Computed values

At the transition-state theory on rev-vdW-DF2//r²SCAN+rVV10 level, the reaction O-H* + Ru(EtCp)2 → O-Ru(EtCp)* + EtCpH (Ru(EtCp)2 = bis(ethylcyclopentadienyl)ruthenium) at a full inhibitor layer of hexamethyldisilazane (bound by SiMe3(NHSiMe3) + H* → SiC3H9* + SiC3H11N; 2.8 per nm²), less one molecule per cell, on amorphous SiO2 with 4.1 OH per nm² (1.45 nm² cell, gas at 10 Pa) (remark: not checked against measurements; one patch of a glass that a learned potential made; the slab has a lower form; with estimated vibrations) shows a log10 k in s⁻¹ for the product desorption step at 250 °C of 10.9.